Relaxed structures from a DFT study of these cases, among others:
- the reaction HCl(g) → HCl(surface, split or whole) on GaN(10-10), with one NH2 on each top Ga and one H on each top N, after adsorbing 1.0 HCl per nm²
- the removal of one surface atom as NH3(g) on GaN(10-10), with one NH2 on each top Ga and one H on each top N, after adsorbing 1.0 HCl per nm²
- the reaction HCl(g) → HCl(surface, split or whole) on GaN(10-10), with one NH2 on each top Ga and one H on each top N, after adsorbing 2.0 HCl per nm²
- the removal of one surface atom as NH3(g) on GaN(10-10), with one NH2 on each top Ga and one H on each top N, after adsorbing 2.0 HCl per nm²
- the reaction HCl(g) → HCl(surface, split or whole) on GaN(10-10), with one NH2 on each top Ga and one H on each top N, after adsorbing 4.1 HCl per nm²
- the removal of one surface atom as GaCl3(g) on GaN(10-10), with one NH2 on each top Ga and one H on each top N, after adsorbing 4.1 HCl per nm²
- the removal of one surface atom as NH3(g) on GaN(10-10), with one NH2 on each top Ga and one H on each top N, after adsorbing 4.1 HCl per nm²
- the reaction HCl(g) → HCl(surface, split or whole) on GaN(10-10), with one NH2 on each top Ga and one H on each top N, after adsorbing 6.1 HCl per nm²

They can include metastable forms and reference structures, such as a clean host or a free molecule. Learned potentials proposed many of the starting structures, and made any amorphous part.

The starting surface (Ga48H36N60), relaxed in r2SCAN+rVV10 with the first 72 atoms held:
144
Lattice="10.8451 0 0 -4.9375 9.0948 0 0 0 34" pbc="T T F"
H 2.153 0.94 2
H 4.947 2.454 2.001
H 7.739 3.969 2
H -0.313 5.485 2.001
H 2.476 7.003 2
H 5.271 8.517 2.001
H 4.32 0.944 2.148
H 7.113 2.458 2.148
H -0.94 3.975 2.149
H 1.854 5.49 2.149
H 4.644 7.007 2.148
H -3.407 8.523 2.148
N 1.445 0.383 2.471
N 4.237 1.899 2.471
N 7.03 3.414 2.471
N -1.023 4.93 2.472
N 1.769 6.446 2.472
N 4.561 7.962 2.471
H 8.385 1.216 3.479
H 0.332 2.733 3.479
H 3.125 4.248 3.479
H 5.918 5.764 3.479
H -2.135 7.279 3.479
H 0.656 8.796 3.479
Ga 1.394 0.711 4.309
Ga 4.186 2.227 4.309
Ga 6.979 3.743 4.309
Ga -1.074 5.258 4.31
Ga 1.718 6.775 4.31
Ga 4.51 8.29 4.309
N 8.537 0.934 4.448
N 0.484 2.45 4.448
N 3.276 3.966 4.448
N 6.068 5.481 4.448
N -1.985 6.997 4.448
N 0.807 8.513 4.448
Ga 6.809 0.778 5.312
N 3.084 0.95 5.274
Ga -1.244 2.294 5.312
N 5.876 2.466 5.274
Ga 1.548 3.81 5.312
N 8.668 3.982 5.274
Ga 4.341 5.326 5.312
N 0.615 5.498 5.275
Ga -3.712 6.841 5.312
N 3.407 7.013 5.274
Ga -0.92 8.357 5.312
N 6.199 8.529 5.274
N 7.122 0.198 7.128
Ga 2.79 1.514 7.105
N -0.93 1.714 7.127
Ga 5.582 3.03 7.106
N 1.862 3.23 7.127
Ga 8.374 4.546 7.106
N 4.654 4.745 7.127
Ga 0.321 6.062 7.106
N -3.399 6.261 7.127
Ga 3.113 7.577 7.106
N -0.607 7.777 7.128
Ga 5.905 9.093 7.105
Ga 5.421 0.001 8.048
N 1.697 0.198 8.031
Ga 8.213 1.517 8.047
N 4.489 1.714 8.031
Ga 0.16 3.033 8.048
N 7.282 3.229 8.032
Ga 2.952 4.549 8.048
N -0.771 4.745 8.032
Ga 5.745 6.064 8.048
N 2.021 6.261 8.031
Ga -2.309 7.58 8.048
N 4.813 7.777 8.031
Ga 1.395 0.759 9.864
N 8.516 0.956 9.878
Ga 4.187 2.275 9.864
N 0.463 2.471 9.878
Ga 6.979 3.791 9.864
N 3.255 3.987 9.878
Ga -1.074 5.307 9.864
N 6.047 5.503 9.878
Ga 1.718 6.822 9.864
N -2.006 7.019 9.878
Ga 4.511 8.338 9.864
N 0.787 8.534 9.878
Ga 6.817 0.756 10.801
N 3.096 0.956 10.786
Ga 9.609 2.272 10.802
N 5.888 2.472 10.786
Ga 1.556 3.788 10.802
N -2.165 3.988 10.786
Ga 4.348 5.303 10.802
N 0.627 5.503 10.786
Ga 7.14 6.819 10.802
N 3.42 7.019 10.786
Ga -0.913 8.335 10.802
N -4.633 8.535 10.786
Ga -0.009 0.017 12.606
N 7.113 0.195 12.63
Ga 2.783 1.532 12.605
N 9.905 1.71 12.63
Ga 5.576 3.049 12.605
N 1.852 3.226 12.631
Ga -2.477 4.565 12.605
N 4.643 4.742 12.631
Ga 0.316 6.08 12.605
N 7.435 6.258 12.631
Ga 3.107 7.596 12.605
N -0.617 7.774 12.63
N 1.717 0.174 13.486
N 4.509 1.689 13.486
N 7.302 3.206 13.486
N -0.751 4.722 13.486
N 2.041 6.237 13.485
N 4.833 7.753 13.486
Ga 8.219 1.477 13.593
Ga 0.166 2.993 13.594
Ga 2.958 4.509 13.594
Ga 5.75 6.024 13.594
Ga -2.303 7.54 13.593
Ga 0.49 9.056 13.592
H 1.539 0.542 14.426
H 4.331 2.058 14.426
H 7.124 3.575 14.426
H -0.929 5.092 14.425
H 1.862 6.608 14.424
H 4.654 8.122 14.426
N 8.526 0.825 15.336
N 0.474 2.34 15.337
N 3.267 3.852 15.335
N 6.059 5.372 15.337
N -1.995 6.888 15.337
N 0.797 8.401 15.335
H 7.816 0.139 15.588
H -0.236 1.655 15.588
H 2.553 3.171 15.588
H 5.348 4.687 15.588
H -2.708 6.206 15.589
H 0.085 7.717 15.585
H 5.721 0.013 16.063
H 8.508 1.536 16.06
H 0.453 3.052 16.06
H 3.252 4.563 16.06
H 6.037 6.083 16.061
H -2.011 7.599 16.06

The surface at one coverage (ClGa48H37N60), relaxed in r2SCAN+rVV10 with the first 72 atoms held:
146
Lattice="10.8451 0 0 -4.9375 9.0948 0 0 0 34" pbc="T T F"
H 2.153 0.94 2
H 4.947 2.454 2.001
H 7.739 3.969 2
H -0.313 5.485 2.001
H 2.476 7.003 2
H 5.271 8.517 2.001
H 4.32 0.944 2.148
H 7.113 2.458 2.148
H -0.94 3.975 2.149
H 1.854 5.49 2.149
H 4.644 7.007 2.148
H -3.407 8.523 2.148
N 1.445 0.383 2.471
N 4.237 1.899 2.471
N 7.03 3.414 2.471
N -1.023 4.93 2.472
N 1.769 6.446 2.472
N 4.561 7.962 2.471
H 8.385 1.216 3.479
H 0.332 2.733 3.479
H 3.125 4.248 3.479
H 5.918 5.764 3.479
H -2.135 7.279 3.479
H 0.656 8.796 3.479
Ga 1.394 0.711 4.309
Ga 4.186 2.227 4.309
Ga 6.979 3.743 4.309
Ga -1.074 5.258 4.31
Ga 1.718 6.775 4.31
Ga 4.51 8.29 4.309
N 8.537 0.934 4.448
N 0.484 2.45 4.448
N 3.276 3.966 4.448
N 6.068 5.481 4.448
N -1.985 6.997 4.448
N 0.807 8.513 4.448
Ga 6.809 0.778 5.312
N 3.084 0.95 5.274
Ga -1.244 2.294 5.312
N 5.876 2.466 5.274
Ga 1.548 3.81 5.312
N 8.668 3.982 5.274
Ga 4.341 5.326 5.312
N 0.615 5.498 5.275
Ga -3.712 6.841 5.312
N 3.407 7.013 5.274
Ga -0.92 8.357 5.312
N 6.199 8.529 5.274
N 7.122 0.198 7.128
Ga 2.79 1.514 7.105
N -0.93 1.714 7.127
Ga 5.582 3.03 7.106
N 1.862 3.23 7.127
Ga 8.374 4.546 7.106
N 4.654 4.745 7.127
Ga 0.321 6.062 7.106
N -3.399 6.261 7.127
Ga 3.113 7.577 7.106
N -0.607 7.777 7.128
Ga 5.905 9.093 7.105
Ga 5.421 0.001 8.048
N 1.697 0.198 8.031
Ga 8.213 1.517 8.047
N 4.489 1.714 8.031
Ga 0.16 3.033 8.048
N 7.282 3.229 8.032
Ga 2.952 4.549 8.048
N -0.771 4.745 8.032
Ga 5.745 6.064 8.048
N 2.021 6.261 8.031
Ga -2.309 7.58 8.048
N 4.813 7.777 8.031
Ga 1.393 0.758 9.863
N 8.518 0.955 9.882
Ga 4.184 2.271 9.863
N 0.465 2.473 9.877
Ga 6.977 3.789 9.861
N 3.255 3.986 9.876
Ga -1.073 5.309 9.864
N 6.049 5.504 9.876
Ga 1.716 6.821 9.865
N -2.002 7.022 9.877
Ga 4.509 8.335 9.867
N 0.789 8.535 9.88
Ga 6.818 0.748 10.805
N 3.09 0.953 10.783
Ga -1.23 2.272 10.796
N 5.89 2.463 10.777
Ga 1.555 3.794 10.801
N 8.68 3.983 10.779
Ga 4.346 5.307 10.798
N 0.625 5.507 10.793
Ga -3.704 6.825 10.797
N 3.414 7.02 10.786
Ga -0.91 8.336 10.809
N -4.637 8.54 10.791
Ga 10.837 0.009 12.618
Ga 2.777 1.537 12.6
N -0.927 1.72 12.642
Ga 5.562 3.052 12.587
N 1.851 3.231 12.626
Ga -2.479 4.576 12.59
N 4.652 4.746 12.616
Ga 0.318 6.09 12.619
N -3.39 6.269 12.615
Ga 3.117 7.566 12.621
N -0.593 7.792 12.637
N 7.131 0.184 12.654
N 1.714 0.174 13.49
Ga 8.216 1.512 13.519
N 4.496 1.7 13.46
N 7.29 3.208 13.468
N -0.771 4.734 13.478
N 2.037 6.216 13.494
N 4.845 7.736 13.469
Ga 0.18 3.038 13.587
Ga 2.987 4.499 13.605
Ga 5.782 6.014 13.585
Ga -2.274 7.538 13.6
Ga 0.493 9.091 13.623
H 4.265 2.065 14.393
H 7.046 3.576 14.398
H -0.993 5.115 14.408
H 1.546 0.466 14.454
H 1.96 6.524 14.47
H 4.632 7.909 14.462
N 3.345 3.765 15.303
N 6.161 5.327 15.296
N -1.891 6.91 15.327
N 8.595 1.195 15.443
N 0.314 2.542 15.415
N 0.618 8.701 15.436
H 9.565 1.541 15.628
H 4.278 4.062 15.586
H 7.114 5.55 15.573
H -1.027 7.371 15.634
H 1.278 2.348 15.679
H 8.531 0.199 15.755
H 1.46 8.277 15.82
H 7.951 1.712 16.035
H 0.044 3.319 16.014
H 2.735 4.152 16.018
H 5.549 5.741 15.997
H -2.595 7.142 16.021
H 5.247 0.338 16.064
Cl 3.507 7.293 16.321

The surface at one coverage (Cl2Ga48H38N60), relaxed in r2SCAN+rVV10 with the first 72 atoms held:
148
Lattice="10.8451 0 0 -4.9375 9.0948 0 0 0 34" pbc="T T F"
H 2.153 0.94 2
H 4.947 2.454 2.001
H 7.739 3.969 2
H -0.313 5.485 2.001
H 2.476 7.003 2
H 5.271 8.517 2.001
H 4.32 0.944 2.148
H 7.113 2.458 2.148
H -0.94 3.975 2.149
H 1.854 5.49 2.149
H 4.644 7.007 2.148
H -3.407 8.523 2.148
N 1.445 0.383 2.471
N 4.237 1.899 2.471
N 7.03 3.414 2.471
N -1.023 4.93 2.472
N 1.769 6.446 2.472
N 4.561 7.962 2.471
H 8.385 1.216 3.479
H 0.332 2.733 3.479
H 3.125 4.248 3.479
H 5.918 5.764 3.479
H -2.135 7.279 3.479
H 0.656 8.796 3.479
Ga 1.394 0.711 4.309
Ga 4.186 2.227 4.309
Ga 6.979 3.743 4.309
Ga -1.074 5.258 4.31
Ga 1.718 6.775 4.31
Ga 4.51 8.29 4.309
N 8.537 0.934 4.448
N 0.484 2.45 4.448
N 3.276 3.966 4.448
N 6.068 5.481 4.448
N -1.985 6.997 4.448
N 0.807 8.513 4.448
Ga 6.809 0.778 5.312
N 3.084 0.95 5.274
Ga -1.244 2.294 5.312
N 5.876 2.466 5.274
Ga 1.548 3.81 5.312
N 8.668 3.982 5.274
Ga 4.341 5.326 5.312
N 0.615 5.498 5.275
Ga -3.712 6.841 5.312
N 3.407 7.013 5.274
Ga -0.92 8.357 5.312
N 6.199 8.529 5.274
N 7.122 0.198 7.128
Ga 2.79 1.514 7.105
N -0.93 1.714 7.127
Ga 5.582 3.03 7.106
N 1.862 3.23 7.127
Ga 8.374 4.546 7.106
N 4.654 4.745 7.127
Ga 0.321 6.062 7.106
N -3.399 6.261 7.127
Ga 3.113 7.577 7.106
N -0.607 7.777 7.128
Ga 5.905 9.093 7.105
Ga 5.421 0.001 8.048
N 1.697 0.198 8.031
Ga 8.213 1.517 8.047
N 4.489 1.714 8.031
Ga 0.16 3.033 8.048
N 7.282 3.229 8.032
Ga 2.952 4.549 8.048
N -0.771 4.745 8.032
Ga 5.745 6.064 8.048
N 2.021 6.261 8.031
Ga -2.309 7.58 8.048
N 4.813 7.777 8.031
Ga 1.398 0.761 9.866
N 8.521 0.957 9.883
Ga 4.18 2.27 9.865
N 0.466 2.472 9.887
Ga 6.981 3.792 9.864
N 3.257 3.985 9.881
Ga -1.069 5.296 9.872
N 6.043 5.502 9.878
Ga 1.715 6.819 9.862
N -2.001 7.016 9.874
Ga 4.514 8.338 9.862
N 0.785 8.535 9.874
Ga 6.809 0.76 10.779
N 3.092 0.957 10.8
Ga -1.237 2.283 10.802
N 5.881 2.473 10.78
Ga 1.557 3.798 10.806
N 8.668 3.982 10.783
Ga 4.346 5.301 10.796
N 0.637 5.509 10.774
Ga -3.698 6.817 10.789
N 3.423 7.018 10.781
Ga -0.914 8.333 10.801
N -4.631 8.535 10.783
Ga 0.015 0.007 12.606
N 7.11 0.201 12.611
Ga 2.781 1.529 12.63
Ga 5.578 3.039 12.6
N 1.87 3.229 12.645
Ga -2.416 4.585 12.644
N 4.647 4.737 12.649
Ga 0.267 6.037 12.629
N 7.437 6.26 12.615
Ga 3.088 7.598 12.588
N -0.611 7.774 12.622
N -0.918 1.7 12.664
N 1.728 0.154 13.491
Ga 8.206 1.505 13.494
N 4.509 1.689 13.48
Ga 0.126 3.123 13.509
N 7.302 3.212 13.46
N -0.769 4.754 13.505
Ga 5.753 6.055 13.507
N 2.026 6.256 13.463
N 4.814 7.755 13.459
Ga 2.951 4.544 13.599
Ga -2.278 7.523 13.59
Ga 0.482 9.052 13.572
H 7.092 3.409 14.445
H 1.86 6.6 14.411
H 4.762 8.051 14.439
H 1.503 0.366 14.469
H 4.444 1.983 14.46
N 0.87 8.53 15.349
N 8.256 0.961 15.398
N 0.487 2.771 15.447
N 2.972 4.142 15.442
N 6.101 5.764 15.42
H -1.417 6.2 15.448
N -2.172 6.873 15.355
H 7.617 0.15 15.498
H 7.115 6.065 15.545
H 1.436 3.201 15.624
H 0.263 7.769 15.638
H 9.172 0.69 15.799
H 0.465 1.802 15.807
H 3.785 3.64 15.801
H 5.963 4.81 15.788
H 5.605 0.198 15.996
H 7.804 1.684 15.976
H -0.188 3.308 15.985
H 2.885 4.971 16.022
H 5.58 6.424 15.998
H -2.145 7.553 16.106
Cl 5.859 2.737 16.384
Cl -4.803 8.848 16.358

The surface at one coverage (Cl4Ga48H40N60), relaxed in r2SCAN+rVV10 with the first 72 atoms held:
152
Lattice="10.8451 0 0 -4.9375 9.0948 0 0 0 34" pbc="T T F"
H 2.153 0.94 2
H 4.947 2.454 2.001
H 7.739 3.969 2
H -0.313 5.485 2.001
H 2.476 7.003 2
H 5.271 8.517 2.001
H 4.32 0.944 2.148
H 7.113 2.458 2.148
H -0.94 3.975 2.149
H 1.854 5.49 2.149
H 4.644 7.007 2.148
H -3.407 8.523 2.148
N 1.445 0.383 2.471
N 4.237 1.899 2.471
N 7.03 3.414 2.471
N -1.023 4.93 2.472
N 1.769 6.446 2.472
N 4.561 7.962 2.471
H 8.385 1.216 3.479
H 0.332 2.733 3.479
H 3.125 4.248 3.479
H 5.918 5.764 3.479
H -2.135 7.279 3.479
H 0.656 8.796 3.479
Ga 1.394 0.711 4.309
Ga 4.186 2.227 4.309
Ga 6.979 3.743 4.309
Ga -1.074 5.258 4.31
Ga 1.718 6.775 4.31
Ga 4.51 8.29 4.309
N 8.537 0.934 4.448
N 0.484 2.45 4.448
N 3.276 3.966 4.448
N 6.068 5.481 4.448
N -1.985 6.997 4.448
N 0.807 8.513 4.448
Ga 6.809 0.778 5.312
N 3.084 0.95 5.274
Ga -1.244 2.294 5.312
N 5.876 2.466 5.274
Ga 1.548 3.81 5.312
N 8.668 3.982 5.274
Ga 4.341 5.326 5.312
N 0.615 5.498 5.275
Ga -3.712 6.841 5.312
N 3.407 7.013 5.274
Ga -0.92 8.357 5.312
N 6.199 8.529 5.274
N 7.122 0.198 7.128
Ga 2.79 1.514 7.105
N -0.93 1.714 7.127
Ga 5.582 3.03 7.106
N 1.862 3.23 7.127
Ga 8.374 4.546 7.106
N 4.654 4.745 7.127
Ga 0.321 6.062 7.106
N -3.399 6.261 7.127
Ga 3.113 7.577 7.106
N -0.607 7.777 7.128
Ga 5.905 9.093 7.105
Ga 5.421 0.001 8.048
N 1.697 0.198 8.031
Ga 8.213 1.517 8.047
N 4.489 1.714 8.031
Ga 0.16 3.033 8.048
N 7.282 3.229 8.032
Ga 2.952 4.549 8.048
N -0.771 4.745 8.032
Ga 5.745 6.064 8.048
N 2.021 6.261 8.031
Ga -2.309 7.58 8.048
N 4.813 7.777 8.031
Ga 1.394 0.757 9.863
N 8.517 0.956 9.881
Ga 4.187 2.274 9.864
N 0.459 2.469 9.879
Ga 6.979 3.788 9.865
N 3.26 3.991 9.88
Ga -1.075 5.305 9.864
N 6.049 5.503 9.887
Ga 1.719 6.822 9.863
N -2.009 7.018 9.88
Ga 4.51 8.337 9.864
N 0.793 8.538 9.878
Ga 6.817 0.759 10.806
N 3.093 0.958 10.775
Ga 9.608 2.273 10.808
N 5.887 2.474 10.783
Ga 1.551 3.792 10.79
N 8.677 3.987 10.783
Ga 4.349 5.306 10.806
N 0.625 5.506 10.774
Ga -3.704 6.822 10.806
N 3.42 7.019 10.783
Ga -0.911 8.343 10.79
N 6.209 8.533 10.782
Ga -0.008 0.014 12.608
N 7.127 0.197 12.646
Ga 2.78 1.54 12.6
Ga 5.577 3.034 12.613
N 1.855 3.23 12.611
Ga -2.468 4.553 12.612
Ga 0.307 6.085 12.599
Ga 3.106 7.593 12.609
N -0.607 7.781 12.61
N 9.908 1.706 12.65
N 4.659 4.742 12.662
N 7.445 6.254 12.66
N 1.717 0.183 13.44
N 4.493 1.689 13.442
N -0.749 4.729 13.439
N 2.024 6.237 13.44
N 7.297 3.205 13.46
Ga 2.941 4.532 13.535
Ga -2.289 7.58 13.537
N 4.827 7.755 13.456
Ga 8.216 1.503 13.563
Ga 0.173 3.013 13.597
Ga 5.747 6.061 13.568
Ga 0.491 9.073 13.597
H 1.489 0.377 14.428
H 4.449 1.974 14.433
H 7.163 3.46 14.447
H -0.968 4.92 14.43
H 1.982 6.533 14.429
H 4.702 8.009 14.445
N 0.563 2.791 15.405
N 2.95 4.112 15.427
N -1.948 7.349 15.429
N 0.463 8.632 15.405
N 8.377 1.115 15.487
N 5.986 5.675 15.476
H 2.028 3.585 15.595
H -1.006 7.837 15.6
H 8.151 0.139 15.752
H 9.325 1.264 15.844
H 0.658 1.84 15.764
H 3.734 3.54 15.783
H 5.509 4.822 15.802
H 6.965 5.471 15.75
H -1.893 6.379 15.787
H 1.212 8.039 15.764
H 5.397 0.38 15.98
H 7.738 1.736 16.001
H -0.132 3.26 15.986
H 2.946 4.995 15.962
H 5.651 6.476 16.027
H -2.691 7.832 15.96
Cl 5.553 2.658 16.281
Cl -2.124 4.367 16.255
Cl 3.152 7.108 16.262
Cl -4.577 8.81 16.256

The surface at one coverage (Cl6Ga48H42N60), relaxed in r2SCAN+rVV10 with the first 72 atoms held:
156
Lattice="10.8451 0 0 -4.9375 9.0948 0 0 0 34" pbc="T T F"
H 2.153 0.94 2
H 4.947 2.454 2.001
H 7.739 3.969 2
H -0.313 5.485 2.001
H 2.476 7.003 2
H 5.271 8.517 2.001
H 4.32 0.944 2.148
H 7.113 2.458 2.148
H -0.94 3.975 2.149
H 1.854 5.49 2.149
H 4.644 7.007 2.148
H -3.407 8.523 2.148
N 1.445 0.383 2.471
N 4.237 1.899 2.471
N 7.03 3.414 2.471
N -1.023 4.93 2.472
N 1.769 6.446 2.472
N 4.561 7.962 2.471
H 8.385 1.216 3.479
H 0.332 2.733 3.479
H 3.125 4.248 3.479
H 5.918 5.764 3.479
H -2.135 7.279 3.479
H 0.656 8.796 3.479
Ga 1.394 0.711 4.309
Ga 4.186 2.227 4.309
Ga 6.979 3.743 4.309
Ga -1.074 5.258 4.31
Ga 1.718 6.775 4.31
Ga 4.51 8.29 4.309
N 8.537 0.934 4.448
N 0.484 2.45 4.448
N 3.276 3.966 4.448
N 6.068 5.481 4.448
N -1.985 6.997 4.448
N 0.807 8.513 4.448
Ga 6.809 0.778 5.312
N 3.084 0.95 5.274
Ga -1.244 2.294 5.312
N 5.876 2.466 5.274
Ga 1.548 3.81 5.312
N 8.668 3.982 5.274
Ga 4.341 5.326 5.312
N 0.615 5.498 5.275
Ga -3.712 6.841 5.312
N 3.407 7.013 5.274
Ga -0.92 8.357 5.312
N 6.199 8.529 5.274
N 7.122 0.198 7.128
Ga 2.79 1.514 7.105
N -0.93 1.714 7.127
Ga 5.582 3.03 7.106
N 1.862 3.23 7.127
Ga 8.374 4.546 7.106
N 4.654 4.745 7.127
Ga 0.321 6.062 7.106
N -3.399 6.261 7.127
Ga 3.113 7.577 7.106
N -0.607 7.777 7.128
Ga 5.905 9.093 7.105
Ga 5.421 0.001 8.048
N 1.697 0.198 8.031
Ga 8.213 1.517 8.047
N 4.489 1.714 8.031
Ga 0.16 3.033 8.048
N 7.282 3.229 8.032
Ga 2.952 4.549 8.048
N -0.771 4.745 8.032
Ga 5.745 6.064 8.048
N 2.021 6.261 8.031
Ga -2.309 7.58 8.048
N 4.813 7.777 8.031
Ga 1.395 0.755 9.866
N 8.513 0.952 9.883
Ga 4.189 2.271 9.866
N 0.457 2.466 9.876
Ga 6.98 3.787 9.866
N 3.26 3.988 9.874
Ga -1.075 5.305 9.866
N 6.055 5.505 9.877
Ga 1.717 6.823 9.866
N -2.003 7.019 9.877
Ga 4.512 8.336 9.866
N 0.792 8.538 9.881
Ga 6.819 0.754 10.811
N 3.094 0.956 10.783
Ga 9.602 2.27 10.799
N 5.89 2.469 10.791
Ga 1.55 3.794 10.773
N 8.677 3.985 10.787
Ga 4.352 5.311 10.784
N 0.624 5.507 10.785
Ga -3.697 6.823 10.803
N 3.418 7.023 10.793
Ga -0.913 8.338 10.796
N 6.209 8.533 10.788
Ga 0 0.01 12.619
Ga 2.777 1.527 12.611
N 9.901 1.702 12.639
Ga 5.576 3.042 12.616
N 1.856 3.225 12.592
Ga -2.472 4.553 12.619
N 4.663 4.747 12.617
Ga 0.306 6.087 12.616
N -3.387 6.254 12.636
Ga 3.113 7.585 12.628
N -0.607 7.781 12.619
N 7.126 0.191 12.666
N 1.713 0.176 13.461
N 4.5 1.69 13.463
Ga 0.173 3.023 13.53
N 7.292 3.196 13.481
Ga 2.947 4.535 13.494
N -0.749 4.722 13.459
Ga 5.766 6.05 13.531
N 2.028 6.232 13.463
N 4.835 7.75 13.478
Ga 8.225 1.498 13.584
Ga -2.292 7.563 13.61
Ga 0.477 9.08 13.555
H 1.513 0.449 14.433
H 4.362 2.007 14.43
H 7.202 3.465 14.47
H -0.961 4.899 14.456
H 1.998 6.476 14.469
H 4.741 7.989 14.476
N 5.988 5.603 15.407
N -1.888 7.371 15.414
N 0.494 8.695 15.443
N 8.403 1.086 15.493
Cl 3.279 3.868 15.525
Cl 0.494 2.412 15.57
H -0.433 8.177 15.612
H 5.26 4.942 15.691
H 6.909 5.19 15.676
H 8.321 0.093 15.774
H 9.318 1.403 15.834
H -1.804 6.412 15.756
H 1.266 8.108 15.804
H 5.89 6.5 15.94
H 5.444 0.477 15.998
H 7.683 1.613 16.028
H -2.642 7.796 15.964
Cl -2.164 4.315 16.259
Cl 2.968 7.095 16.369
Cl 6.147 8.436 16.548
Cl 5.826 2.364 16.813
H 4.047 5.566 17.719
H 4.817 4.055 17.838
H 7.688 5.484 18.14
H 6.972 6.965 18.223
N 4.614 4.949 18.322
H 5.599 5.425 18.554
N 7.035 6.054 18.682
H 4.089 4.754 19.167
H 7.435 6.19 19.602

The surface at one coverage (Cl8Ga48H44N60), relaxed in r2SCAN+rVV10 with the first 72 atoms held:
160
Lattice="10.8451 0 0 -4.9375 9.0948 0 0 0 34" pbc="T T F"
H 2.153 0.94 2
H 4.947 2.454 2.001
H 7.739 3.969 2
H -0.313 5.485 2.001
H 2.476 7.003 2
H 5.271 8.517 2.001
H 4.32 0.944 2.148
H 7.113 2.458 2.148
H -0.94 3.975 2.149
H 1.854 5.49 2.149
H 4.644 7.007 2.148
H -3.407 8.523 2.148
N 1.445 0.383 2.471
N 4.237 1.899 2.471
N 7.03 3.414 2.471
N -1.023 4.93 2.472
N 1.769 6.446 2.472
N 4.561 7.962 2.471
H 8.385 1.216 3.479
H 0.332 2.733 3.479
H 3.125 4.248 3.479
H 5.918 5.764 3.479
H -2.135 7.279 3.479
H 0.656 8.796 3.479
Ga 1.394 0.711 4.309
Ga 4.186 2.227 4.309
Ga 6.979 3.743 4.309
Ga -1.074 5.258 4.31
Ga 1.718 6.775 4.31
Ga 4.51 8.29 4.309
N 8.537 0.934 4.448
N 0.484 2.45 4.448
N 3.276 3.966 4.448
N 6.068 5.481 4.448
N -1.985 6.997 4.448
N 0.807 8.513 4.448
Ga 6.809 0.778 5.312
N 3.084 0.95 5.274
Ga -1.244 2.294 5.312
N 5.876 2.466 5.274
Ga 1.548 3.81 5.312
N 8.668 3.982 5.274
Ga 4.341 5.326 5.312
N 0.615 5.498 5.275
Ga -3.712 6.841 5.312
N 3.407 7.013 5.274
Ga -0.92 8.357 5.312
N 6.199 8.529 5.274
N 7.122 0.198 7.128
Ga 2.79 1.514 7.105
N -0.93 1.714 7.127
Ga 5.582 3.03 7.106
N 1.862 3.23 7.127
Ga 8.374 4.546 7.106
N 4.654 4.745 7.127
Ga 0.321 6.062 7.106
N -3.399 6.261 7.127
Ga 3.113 7.577 7.106
N -0.607 7.777 7.128
Ga 5.905 9.093 7.105
Ga 5.421 0.001 8.048
N 1.697 0.198 8.031
Ga 8.213 1.517 8.047
N 4.489 1.714 8.031
Ga 0.16 3.033 8.048
N 7.282 3.229 8.032
Ga 2.952 4.549 8.048
N -0.771 4.745 8.032
Ga 5.745 6.064 8.048
N 2.021 6.261 8.031
Ga -2.309 7.58 8.048
N 4.813 7.777 8.031
Ga 1.396 0.758 9.865
N 8.52 0.952 9.877
Ga 4.191 2.276 9.868
N 0.466 2.474 9.879
Ga 6.977 3.789 9.868
N 3.261 3.987 9.881
Ga -1.081 5.301 9.867
N 6.05 5.501 9.88
Ga 1.718 6.82 9.861
N -2.008 7.016 9.883
Ga 4.518 8.328 9.873
N 0.784 8.534 9.876
Ga 6.818 0.756 10.788
N 3.099 0.961 10.795
Ga 9.609 2.27 10.792
N 5.888 2.472 10.8
Ga 1.559 3.792 10.786
N 8.674 3.984 10.799
Ga 4.351 5.313 10.802
N 0.621 5.5 10.783
Ga 7.13 6.825 10.805
N 3.406 7.011 10.764
Ga -0.916 8.34 10.785
N -4.618 8.545 10.774
N 7.113 0.19 12.614
Ga 2.785 1.524 12.62
N -0.923 1.711 12.624
Ga 5.591 3.042 12.633
N 1.867 3.226 12.633
Ga 8.349 4.551 12.629
N 4.666 4.735 12.642
Ga 0.317 6.084 12.599
N 7.432 6.247 12.648
Ga 3.167 7.602 12.622
N -0.612 7.778 12.628
Ga 5.864 9.061 12.638
N 2.035 6.237 13.448
N 1.716 0.172 13.486
Ga 8.239 1.446 13.54
N 4.507 1.681 13.503
Ga 0.164 3.019 13.517
N 7.317 3.17 13.507
Ga 2.964 4.548 13.528
N -0.755 4.724 13.468
Ga -2.31 7.561 13.529
N 4.805 7.789 13.469
Ga 0.499 9.073 13.541
Ga 5.68 6.149 13.553
H -0.913 5.02 14.435
H 1.901 6.557 14.411
H 1.568 0.464 14.456
H 4.348 1.978 14.47
H 7.152 3.386 14.505
N 8.55 0.917 15.392
N 5.92 5.764 15.465
Cl 0.398 2.534 15.649
Cl 3.292 4.098 15.641
Cl -1.998 6.958 15.622
Cl 0.931 8.479 15.602
H 3.66 9.002 15.569
H 9.443 1.305 15.707
H 5.901 4.789 15.794
H 6.823 6.133 15.77
H 7.829 1.325 16.006
H 5.201 6.284 16.006
Cl 6.678 2.997 16.721
H 4.246 1.553 16.839
H 1.276 5.625 17.046
N 3.46 1.112 17.307
H 1.698 0.137 17.41
Cl 4.145 7.532 17.39
H 3.877 0.389 17.892
H 3.088 1.824 17.932
H 6.126 8.457 17.882
N 1.417 5.819 18.034
H 2.299 6.355 18.11
H 8.143 3.625 18.221
N -3.834 8.899 18.19
H 0.592 6.35 18.391
H 1.449 4.897 18.518
H -3.247 8.223 18.706
H 0.9 0.648 18.753
H -1.153 3.471 18.976
N -2.098 3.928 19.007
H -1.948 4.968 18.983
Cl -1.385 6.941 19.026
Cl 0.825 2.886 19.112
H 8.295 3.682 19.881
